Task: estimate the rev-vdW-DF2//r2SCAN+rVV10 result for the reaction O-H* + Si2Cl6 → O-Si(SiCl3)Cl2* + HCl (first ligand exchange; SiCl3 = trichlorosilyl) on α-Al2O3(0001), hydroxylated, 15.3 bridging OH groups/nm² (surface cell area 1.37 nm²) (remark: not checked against measurements; that state lies past the path's highest saddle).
Answer: adsorption energy before reaction (negative if bound) -0.52 eV

Task: estimate the rev-vdW-DF2 result for an ordered monolayer of the thiol C10H5F17S (R-SH → RS* + H*, R = 1H,1H,2H,2H-perfluorodecyl, H* on a surface anion) on clean monoclinic HfO2(001) (grafting density 2.53 molecules/nm², 2 per simulation cell) (remark: not checked against measurements).
Answer: reaction energy per molecule (from the uncoated surface and the gas, negative if favourable) -2.30 eV and reaction energy per area (from the uncoated surface and the gas, negative if favourable) -5.8 eV/nm²